Simulation summary

Q: What does rev-vdW-DF2 give for CH3Cl on N-terminated ε-TaN(10-11)?
A: The shortest bond from adsorbate Cl to surface Ta is 2.52 Å, the C-H bond length within the adsorbate is 1.09 Å and the C-Cl bond length within the adsorbate is 1.87 Å.

Q: What does RPBE give for atomic Cl adsorbed on bare Ta(110) (coverage 0.81 per nm²)?
A: The shortest bond from adsorbate Cl to surface Ta is 2.59 Å.